First-principles data

With vdW-DF2, we obtain for TiF4 adsorbed on bare NiAl(110) (coverage 1.08 per nm², intact) a shortest adsorbate–surface Ti–Ni distance of 2.32 Å.